La1 Mg1 Sn2 in P4/mmm by HSE06 -> elastic stiffness constant C33 108.1 GPa, elastic stiffness constant C44 33.34 GPa, Hill-averaged Poisson ratio 0.275, longitudinal sound speed in the polycrystalline material 3.901 km/s, polycrystalline transverse sound velocity 2.172 km/s, Debye temperature from elastic constants 241.0 K
ZnGaPS in R3m by HSE06 -> calculated Eg^dir 2.855 eV
Mo2Ge in P4/nmm, on the lattice of Ti2Ge by PET-MAD-S 1.6 (machine-learned potential) -> min. optical phonon freq. at Γ (imag. as negative) 114.1 cm^-1
Nb1 Pt2 in Immm, uniaxially strained by +2% along [010] by PBEsol -> electronic density of states near the Fermi level (within about 0.2 eV) 0.527 states/eV per atom, average Fermi velocity 6.399 10⁵ m/s, strain energy 4.536 meV/atom, σ_uniaxial (tensile > 0) 4.751 GPa